Calculated properties

r²SCANh predicts that KAs3O4Cl2 [P1] has a calculated direct gap Eg^dir of 4.68 eV, a density of 2.79 g/cm³ and a ΔE vs. competing phases of 72 meV atom⁻¹.
r²SCANh predicts that Li4TiO4 [P-43m] has a calculated direct gap Eg^dir of 6.10 eV, a density of 2.75 g/cm³ and a ΔE vs. competing phases of 87 meV atom⁻¹.
r²SCAN+rVV10 predicts that Ba2MgCl6 [I4/mmm] has a calculated direct gap Eg^dir of 5.27 eV.
HSE06 hybrid DFT gives ZnPtO3 [R-3] a calculated direct gap Eg^dir of 3.46 eV.
HSE06 hybrid DFT predicts that SrPb2Cl6 [P-62m] has a calculated direct gap Eg^dir of 4.23 eV.
HSE06 hybrid DFT predicts that silver tetrafluoroaurate (AgAuF4) [I4/mcm] has a calculated direct gap Eg^dir of 2.61 eV and a calculated band gap including spin-orbit coupling of 2.51 eV.
r²SCAN+U gives Na4CuNi3O8 [C2/m] a calculated direct gap Eg^dir of 0.67 eV.
DFT (PBE) gives CsH4BO4 [I-4] a calculated direct gap Eg^dir of 5.06 eV.
HSE06 hybrid DFT gives PdPoF4 [C2] a calculated direct gap Eg^dir of 1.70 eV.
r²SCAN+U gives Li2CoTcO4 [C2] a calculated direct gap Eg^dir of 1.71 eV.
HSE06 hybrid DFT gives TlPb2LuS4 [Cmmm] a calculated direct gap Eg^dir of 1.79 eV.
HSE06 hybrid DFT gives Cs4Na5Sb3 [P-43m] a calculated direct gap Eg^dir of 0.51 eV.